Calculated properties

When an In atom (bonded to 5 O; 3.88 Å from the defect) at an O vacancy holding one H (charge -1; as H on metal; the missing O was bonded to 1 In and 3 Zn; nearest metals In at 1.4 Å, Zn at 1.8 Å, Zn at 2.1 Å, Zn at 2.7 Å and Zn at 3.3 Å) in amorphous In-Zn oxide (In:Zn = 1:3) is calculated with DFT (r2SCAN) (remark: not checked against measurements; a learned potential made the glass; it may ionize in a larger cell; metals trap two of the electrons, and in HSE06 such forms are almost never as stable as charge +1; without the cell's charged background, about 0.2 eV higher per unit of positive charge; with the core hole its sign may differ), the initial-state ΔBE(In 1s) vs. the In mean in the defect-free film is 0.32 eV and the In 1s binding energy shift without final-state effects, relative to the same atom in the absence of the defect is 0.03 eV.
When an In atom (bonded to 5 O; 2.66 Å from the defect) at an O vacancy holding one H (charge +1; as H on metal; the missing O was bonded to 1 In and 2 Ga; nearest metals Ga at 2.1 Å, Ga at 2.5 Å, In at 3.1 Å, Ga at 3.2 Å and Ga at 3.6 Å) in amorphous ternary oxide containing indium and gallium in a mole ratio of 2 to 1 is calculated with DFT (r2SCAN) (remark: not checked against measurements; a learned potential made the glass; without the cell's charged background, about 0.2 eV higher per unit of positive charge; with the core hole its sign may differ), the initial-state ΔBE(In 1s) vs. the In mean in the defect-free film is 0.35 eV and the In 1s binding energy shift without final-state effects, relative to the same atom in the absence of the defect is 0.04 eV.
We ran DFT (r2SCAN) on an In atom (bonded to 5 O and 1 H; to 6 O without the defect; 2.13 Å from the defect) at an O vacancy holding one H (charge +1; as H on metal; the missing O was bonded to 4 In; nearest metals In at 2.2 Å, In at 2.3 Å, In at 2.4 Å, In at 2.5 Å and In at 3.7 Å) in amorphous ternary oxide containing indium and gallium in a mole ratio of 1 to 1 (remark: not checked against measurements; a learned potential made the glass; without the cell's charged background, about 0.2 eV higher per unit of positive charge; with the core hole its sign may differ) and found that its initial-state ΔBE(In 1s) vs. the In mean in the defect-free film is -0.03 eV and its In 1s binding energy shift without final-state effects, relative to the same atom in the absence of the defect is 0.29 eV.
When an In atom (bonded to 6 O; 3.63 Å from the defect) at interstitial H (charge -1; as H on metal; nearest metals Zn at 1.7 Å, Zn at 1.9 Å, In at 2.2 Å, Zn at 2.7 Å and Ga at 3.5 Å) in amorphous 1:1:2 indium-gallium-zinc oxide is calculated with DFT (r2SCAN) (remark: not checked against measurements; a learned potential made the glass; usually not the lowest form at this charge; without the cell's charged background, about 0.2 eV higher per unit of positive charge; with the core hole its sign may differ), the initial-state ΔBE(In 1s) vs. the In mean in the defect-free film is -0.12 eV and the In 1s binding energy shift without final-state effects, relative to the same atom in the absence of the defect is -0.05 eV.
We ran DFT (r2SCAN) on an In atom (with a share of the trapped electrons; neighbours O at 2.13, 2.17, 2.29 and 2.42 Å; nearest metal Zn at 2.65 Å; 2.53 Å from the defect) at interstitial H (charge -1; as a hydroxyl; nearest metals In at 2.5 Å, Zn at 2.6 Å, In at 2.7 Å, In at 2.9 Å and In at 2.9 Å) in amorphous In-Zn oxide (In:Zn = 2:1) (remark: not checked against measurements; a learned potential made the glass; it may ionize in a larger cell; metals trap two of the electrons, and in HSE06 such forms are almost never as stable as charge +1; includes a lasting rearrangement of the glass; without the cell's charged background, about 0.2 eV higher per unit of positive charge; with the core hole its sign may differ) and found that its initial-state ΔBE(In 1s) vs. the In mean in the defect-free film is 0.39 eV and its In 1s binding energy shift without final-state effects, relative to the same atom in the absence of the defect is -0.03 eV.
When an In atom (bonded to 6 O; 2.73 Å from the defect) at interstitial H (charge -1; as a hydroxyl; nearest metals In at 2.6 Å, In at 2.7 Å, In at 2.8 Å, In at 2.9 Å and In at 2.9 Å) in amorphous ternary oxide containing indium and zinc in a mole ratio of 5 to 1 is calculated with DFT (r2SCAN) (remark: not checked against measurements; a learned potential made the glass; it may ionize in a larger cell; metals trap two of the electrons, and in HSE06 such forms are almost never as stable as charge +1; includes a lasting rearrangement of the glass; without the cell's charged background, about 0.2 eV higher per unit of positive charge; with the core hole its sign may differ), the initial-state ΔBE(In 1s) vs. the In mean in the defect-free film is 0.33 eV and the In 1s binding energy shift without final-state effects, relative to the same atom in the absence of the defect is -0.02 eV.
When an In atom (bonded to 4 O; to 5 O without the defect; 2.10 Å from the defect) at an O vacancy holding two H (charge +2; as one H on metal and a hydroxyl; the missing O was bonded to 3 In; nearest metals In at 2.1 Å, In at 2.2 Å, In at 2.9 Å, Zn at 3.5 Å and In at 3.6 Å) in amorphous ternary oxide containing indium and zinc in a mole ratio of 1 to 5 is calculated with DFT (r2SCAN) (remark: not checked against measurements; a learned potential made the glass; without the cell's charged background, about 0.2 eV higher per unit of positive charge; with the core hole its sign may differ), the initial-state ΔBE(In 1s) vs. the In mean in the defect-free film is 0.48 eV and the In 1s binding energy shift without final-state effects, relative to the same atom in the absence of the defect is 0.42 eV.
We ran DFT (r2SCAN) on an In atom (bonded to 6 O; 3.57 Å from the defect) at an O vacancy holding one H (charge +1; as H on metal; the missing O was bonded to 2 In and 1 Ga; nearest metals Ga at 1.6 Å, In at 2.2 Å, In at 2.6 Å, In at 3.2 Å and In at 3.6 Å) in amorphous In-Ga-Zn oxide (In:Ga:Zn = 3:1:1) (remark: not checked against measurements; a learned potential made the glass; without the cell's charged background, about 0.2 eV higher per unit of positive charge; with the core hole its sign may differ) and found that its initial-state ΔBE(In 1s) vs. the In mean in the defect-free film is 0.18 eV and its In 1s binding energy shift without final-state effects, relative to the same atom in the absence of the defect is 0.02 eV.
We ran DFT (r2SCAN) on an In atom (bonded to 5 O; 2.87 Å from the defect) at an O vacancy (charge +2; the missing O was bonded to 3 In; nearest metals In at 2.5 Å, In at 2.9 Å, In at 3.2 Å, In at 3.6 Å and In at 3.8 Å) in amorphous In2O3 (a-In2O3) (remark: not checked against measurements; a learned potential made the glass; includes a lasting rearrangement of the glass; without the cell's charged background, about 0.2 eV higher per unit of positive charge; with the core hole its sign may differ) and found that its initial-state ΔBE(In 1s) vs. the In mean in the defect-free film is 0.64 eV and its In 1s binding energy shift without final-state effects, relative to the same atom in the absence of the defect is 0.25 eV.
We ran DFT (r2SCAN) on an In atom (bonded to 5 O; 3.83 Å from the defect) at an O vacancy (charge +2; the missing O was bonded to 3 In; nearest metals In at 2.3 Å, In at 2.6 Å, In at 2.7 Å, Ga at 2.8 Å and Ga at 3.1 Å) in InGaZnO4 (amorphous, quench rate = 3 K/ps) (remark: not checked against measurements; a learned potential made the glass; without the cell's charged background, about 0.2 eV higher per unit of positive charge; with the core hole its sign may differ) and found that its initial-state ΔBE(In 1s) vs. the In mean in the defect-free film is 0.68 eV and its In 1s binding energy shift without final-state effects, relative to the same atom in the absence of the defect is 0.22 eV.
When an In atom (with a share of the trapped electrons; neighbours O at 2.06, 2.18, 2.21 and 2.35 Å; nearest metal In at 2.77 Å; 3.78 Å from the defect) at interstitial H (charge -1; as a hydroxyl; nearest metals Ga at 2.3 Å, Ga at 2.5 Å, In at 2.7 Å, Ga at 2.9 Å and In at 3.1 Å) in amorphous ternary oxide containing indium and gallium in a mole ratio of 1 to 2 is calculated with DFT (r2SCAN) (remark: not checked against measurements; a learned potential made the glass; metals trap two of the electrons, and in HSE06 such forms are almost never as stable as charge +1; without the cell's charged background, about 0.2 eV higher per unit of positive charge; with the core hole its sign may differ), the initial-state ΔBE(In 1s) vs. the In mean in the defect-free film is 0.12 eV and the In 1s binding energy shift without final-state effects, relative to the same atom in the absence of the defect is 0.23 eV.
We ran DFT (r2SCAN) on an In atom (bonded to 5 O; to 6 O without the defect; 3.97 Å from the defect) (the lower in shift of 2 such) at an O vacancy (charge +2; the missing O was bonded to 2 In and 2 Ga; nearest metals Ga at 2.2 Å, In at 2.3 Å, In at 2.5 Å, Ga at 2.8 Å and Zn at 3.3 Å) in amorphous 4:1:1 indium-gallium-zinc oxide (remark: not checked against measurements; a learned potential made the glass; includes a lasting rearrangement of the glass; without the cell's charged background, about 0.2 eV higher per unit of positive charge; with the core hole its sign may differ) and found that its initial-state ΔBE(In 1s) vs. the In mean in the defect-free film is -0.01 eV and its In 1s binding energy shift without final-state effects, relative to the same atom in the absence of the defect is 0.32 eV.
When an In atom (bonded to 6 O; to 5 O without the defect; 2.91 Å from the defect) at an O vacancy (charge +2; the missing O was bonded to 2 In and 1 Zn; nearest metals In at 2.1 Å, Zn at 2.2 Å, In at 2.3 Å, Zn at 2.9 Å and In at 2.9 Å) in amorphous ternary oxide containing indium and zinc in a mole ratio of 1 to 1 is calculated with DFT (r2SCAN) (remark: not checked against measurements; a learned potential made the glass; without the cell's charged background, about 0.2 eV higher per unit of positive charge; with the core hole its sign may differ), the initial-state ΔBE(In 1s) vs. the In mean in the defect-free film is 0.07 eV and the In 1s binding energy shift without final-state effects, relative to the same atom in the absence of the defect is -0.06 eV.
When an In atom (bonded to 5 O; 3.16 Å from the defect) at interstitial H (charge -1; as a hydroxyl; nearest metals Ga at 2.3 Å, Zn at 2.5 Å, Ga at 2.6 Å, In at 2.8 Å and In at 2.8 Å) in amorphous In-Ga-Zn oxide (In:Ga:Zn = 3:2:1) is calculated with DFT (r2SCAN) (remark: not checked against measurements; a learned potential made the glass; metals trap two of the electrons, and in HSE06 such forms are almost never as stable as charge +1; includes a lasting rearrangement of the glass; without the cell's charged background, about 0.2 eV higher per unit of positive charge; with the core hole its sign may differ), the initial-state ΔBE(In 1s) vs. the In mean in the defect-free film is -0.15 eV and the In 1s binding energy shift without final-state effects, relative to the same atom in the absence of the defect is -0.03 eV.
When an In atom (bonded to 5 O; to 6 O without the defect; 2.66 Å from the defect) at an O vacancy (charge +2; the missing O was bonded to 4 In; nearest metals In at 2.4 Å, In at 2.4 Å, In at 2.5 Å, In at 2.7 Å and Zn at 3.0 Å) in amorphous ternary oxide containing indium and zinc in a mole ratio of 1 to 2 is calculated with DFT (r2SCAN) (remark: not checked against measurements; a learned potential made the glass; the structure isn't a minimum in HSE06; without the cell's charged background, about 0.2 eV higher per unit of positive charge; with the core hole its sign may differ), the initial-state ΔBE(In 1s) vs. the In mean in the defect-free film is -0.32 eV and the In 1s binding energy shift without final-state effects, relative to the same atom in the absence of the defect is -0.02 eV.
When an In atom (with a share of the trapped electrons; neighbours O at 2.12, 2.17, 2.26 and 2.28 Å; nearest metal Ga at 2.64 Å; 1.74 Å from the defect) at an O vacancy (charge 0; the missing O was bonded to 1 In and 2 Ga; nearest metals Ga at 1.4 Å, In at 1.7 Å, Ga at 2.9 Å, Zn at 3.3 Å and Ga at 3.4 Å) in amorphous 1:2:1 indium-gallium-zinc oxide is calculated with DFT (r2SCAN) (remark: not checked against measurements; a learned potential made the glass; with the core hole its sign may differ), the initial-state ΔBE(In 1s) vs. the In mean in the defect-free film is -0.07 eV and the In 1s binding energy shift without final-state effects, relative to the same atom in the absence of the defect is 0.01 eV.
When an In atom (bonded to 6 O; 3.24 Å from the defect) at interstitial H (charge -1; as H on metal; nearest metals Zn at 1.7 Å, Zn at 1.7 Å, In at 3.0 Å, In at 3.2 Å and Ga at 3.3 Å) in amorphous 3:1:2 indium-gallium-zinc oxide is calculated with DFT (r2SCAN) (remark: not checked against measurements; a learned potential made the glass; the structure isn't a minimum in HSE06; usually not the lowest form at this charge; includes a lasting rearrangement of the glass; without the cell's charged background, about 0.2 eV higher per unit of positive charge; with the core hole its sign may differ), the initial-state ΔBE(In 1s) vs. the In mean in the defect-free film is 0.18 eV and the In 1s binding energy shift without final-state effects, relative to the same atom in the absence of the defect is 0.08 eV.
We ran DFT (r2SCAN) on an In atom (bonded to 5 O; 3.14 Å from the defect) at an O vacancy holding two H (charge +2; as one H on metal and a hydroxyl; the missing O was bonded to 3 In; nearest metals In at 1.9 Å, In at 2.1 Å, In at 2.3 Å, In at 3.1 Å and Ga at 3.3 Å) in amorphous 2:1:1 indium-gallium-zinc oxide (remark: not checked against measurements; a learned potential made the glass; without the cell's charged background, about 0.2 eV higher per unit of positive charge; with the core hole its sign may differ) and found that its initial-state ΔBE(In 1s) vs. the In mean in the defect-free film is 0.36 eV and its In 1s binding energy shift without final-state effects, relative to the same atom in the absence of the defect is 0.33 eV.
We ran DFT (r2SCAN) on an In atom (bonded to 5 O; 3.06 Å from the defect) at interstitial H (charge -1; as a hydroxyl; nearest metals Ga at 2.5 Å, In at 2.6 Å, In at 2.9 Å, Ga at 3.0 Å and In at 3.1 Å) in amorphous ternary oxide containing indium and gallium in a mole ratio of 3 to 1 (remark: not checked against measurements; a learned potential made the glass; metals trap two of the electrons, and in HSE06 such forms are almost never as stable as charge +1; without the cell's charged background, about 0.2 eV higher per unit of positive charge; with the core hole its sign may differ) and found that its initial-state ΔBE(In 1s) vs. the In mean in the defect-free film is 0.05 eV and its In 1s binding energy shift without final-state effects, relative to the same atom in the absence of the defect is 0.07 eV.
We ran DFT (r2SCAN) on an In atom (bonded to 4 O; to 5 O without the defect; 3.06 Å from the defect) at an O vacancy holding two H (charge +2; as one H on metal and a hydroxyl; the missing O was bonded to 1 In, 1 Ga and 2 Zn; nearest metals Ga at 1.9 Å, Zn at 2.0 Å, Zn at 2.2 Å, In at 3.1 Å and Ga at 3.5 Å) in amorphous 1:3:6 indium-gallium-zinc oxide (remark: not checked against measurements; a learned potential made the glass; without the cell's charged background, about 0.2 eV higher per unit of positive charge; with the core hole its sign may differ) and found that its initial-state ΔBE(In 1s) vs. the In mean in the defect-free film is 0.85 eV and its In 1s binding energy shift without final-state effects, relative to the same atom in the absence of the defect is 0.56 eV.
We ran DFT (r2SCAN) on an In atom (bonded to 5 O; 2.63 Å from the defect) at an O vacancy holding one H (charge -1; as H on metal; the missing O was bonded to 4 In; nearest metals In at 2.2 Å, In at 2.4 Å, In at 2.5 Å, In at 2.6 Å and In at 2.6 Å) in amorphous 10:1:1 indium-gallium-zinc oxide (remark: not checked against measurements; a learned potential made the glass; it may ionize in a larger cell; metals trap two of the electrons, and in HSE06 such forms are almost never as stable as charge +1; without the cell's charged background, about 0.2 eV higher per unit of positive charge; with the core hole its sign may differ) and found that its initial-state ΔBE(In 1s) vs. the In mean in the defect-free film is 0.14 eV and its In 1s binding energy shift without final-state effects, relative to the same atom in the absence of the defect is 0.10 eV.
When an In atom (with a share of the trapped electrons; neighbours O at 2.11, 2.13, 2.16 and 2.65 Å; nearest metal In at 2.78 Å; 4.52 Å from the defect) at interstitial H (charge -1; as a hydroxyl; nearest metals Zn at 2.4 Å, In at 2.6 Å, In at 2.8 Å, In at 2.9 Å and In at 3.1 Å) in amorphous In-Ga-Zn oxide (In:Ga:Zn = 5:1:6) is calculated with DFT (r2SCAN) (remark: not checked against measurements; a learned potential made the glass; metals trap two of the electrons, and in HSE06 such forms are almost never as stable as charge +1; includes a lasting rearrangement of the glass; without the cell's charged background, about 0.2 eV higher per unit of positive charge; with the core hole its sign may differ), the initial-state ΔBE(In 1s) vs. the In mean in the defect-free film is 0.31 eV and the In 1s binding energy shift without final-state effects, relative to the same atom in the absence of the defect is 0.23 eV.
We ran DFT (r2SCAN) on an In atom (bonded to 6 O; 3.07 Å from the defect) at interstitial H (charge +1; as a hydroxyl; nearest metals Zn at 2.4 Å, Zn at 2.4 Å, Zn at 2.5 Å, Zn at 2.7 Å and Zn at 2.8 Å) in amorphous 1:1:4 indium-gallium-zinc oxide (remark: not checked against measurements; a learned potential made the glass; without the cell's charged background, about 0.2 eV higher per unit of positive charge; with the core hole its sign may differ) and found that its initial-state ΔBE(In 1s) vs. the In mean in the defect-free film is 0.16 eV and its In 1s binding energy shift without final-state effects, relative to the same atom in the absence of the defect is 0.23 eV.
When an In atom (bonded to 5 O; to 6 O without the defect; 3.17 Å from the defect) at interstitial H (charge -1; as a hydroxyl; nearest metals Ga at 2.6 Å, In at 2.6 Å, Ga at 2.6 Å, In at 2.7 Å and Ga at 3.1 Å) in amorphous 2:2:1 indium-gallium-zinc oxide is calculated with DFT (r2SCAN) (remark: not checked against measurements; a learned potential made the glass; it may ionize in a larger cell; metals trap two of the electrons, and in HSE06 such forms are almost never as stable as charge +1; without the cell's charged background, about 0.2 eV higher per unit of positive charge; with the core hole its sign may differ), the initial-state ΔBE(In 1s) vs. the In mean in the defect-free film is 0.39 eV and the In 1s binding energy shift without final-state effects, relative to the same atom in the absence of the defect is 0.44 eV.